First-principles data

ordered Sr2Mo0.5W0.5O4 in #65 was studied in DFT-r2SCAN (remark: doubtful: the cell and its end members may not have kept one structure), where its energy of mixing from Sr2MoO4 and Sr2WO4 in the I4/mmm structure equals -35.98 meV/atom.